First-principles data

fcc titanium (001) surface, 4.1 Å slab by MEAM (force field) -> specific surface energy 2.38 J/m2 [measured: Ti (P63/mmc): mean surface energy 1.7 J/m²]
HfSi₂Zr, thin (100)-oriented layer, roughly 11 angstroms thick, using the ordered phase's crystallographic axes, outermost zirconium atoms replaced by niobium by PBE -> theoretical band-gap energy 0.00 eV
NbMoN2 [P-6m2], neutral Mo vacancy, 36-atom cell, from the pure elements by PBE -> ΔEf -1.72 eV
InPd₂Sb [No. 31] by r2SCAN -> D(E) averaged from about 0.2 eV below to about 0.2 eV above EF 0.251 states/eV per atom